Computed values

Q: What does HSE06+D3 give for SbSeBr (space group Pnma)?
A: The energy of formation is -0.46 eV per atom.

Q: What does r2SCAN give for erbium monosilicide (space group No. 63)?
A: The energy of formation is -0.89 eV per atom.

Task: estimate the r2SCAN result for AlB2-type scandium diboride.
Answer: energy of formation -0.90 eV per atom
As measured, ScB2 (P6/mmm) has a formation enthalpy of -63.3 kcal/mol (298 K).

Q: What does PBEsol give for NiSi₂AsP₂ (space group No. 44)?
A: The energy of formation is -0.23 eV per atom.

Task: estimate the r2SCAN result for ZrGa2 (space group Cmmm).
Answer: energy of formation -0.62 eV per atom

Q: What does r2SCAN+rVV10 give for K₃Ta₃O₁₂B₂ (space group No. 189)?
A: The energy of formation is -2.90 eV per atom.

Task: estimate the r2SCAN result for CoHfGe (space group No. 62).
Answer: energy of formation -0.63 eV per atom

Q: What does r2SCAN give for Rh₄Si₃P (space group No. 146)?
A: The energy of formation is -0.65 eV per atom.

Task: estimate the r2SCAN result for CsLa3Te4 (space group R-3m).
Answer: energy of formation -1.80 eV per atom

Task: estimate the r2SCAN result for PtYP (space group No. 187).
Answer: energy of formation -1.52 eV per atom

Q: What does r2SCAN give for PdNaRbP₂ (space group No. 63)?
A: The energy of formation is -0.62 eV per atom.

Task: estimate the r2SCAN+rVV10 result for Bi₂CuCa (space group No. 129).
Answer: energy of formation -0.41 eV per atom